Compound; Symmetry; System; Method; Result
CF4 phase II; -; pressure: 4 GPa; r2SCAN+D3(BJ); calculated lowest direct band-gap energy E_dir 11.19 eV
W; Pm-3n; -1% uniaxial strain along [110]; GFN1-xTB (tight binding); "E_strain 0.594 meV/atom; uniaxial stress (tension positive) -1.067 GPa"